First-principles data

Q: What does r²SCAN0 give for CrCa<sub>16</sub>Cs<sub>15</sub>I<sub>16</sub>Br<sub>32</sub> (Cm) (remark: the magnetic order is undecided)?
A: The largest atomic moment is 4.37 μB and the magnetisation is 0.02 T.

Q: What does DFT-r2SCAN give for LaOsO3 (Pnma) (remark: the magnetic order is undecided)?
A: The largest atomic moment is 0.50 μB, the magnetisation is 0.18 T, the size of the spin polarisation at Fermi level is 79 % and the lead of parallel spins over the best other order is 1 meV per magnetic atom.